First-principles data

| Compound | Space group | Case | Functional | Remark | Mean atomic volume [A^3/atom] |
|---|---|---|---|---|---|
| CuPtTiW | No. 47 | - | PBEsol | - | 14.2 |
| InSn | No. 123 | uniaxial strain ε = -1% along [100] | r2SCAN | doubtful: the k-mesh, or the interpolation on it, may be too coarse | 26.8 |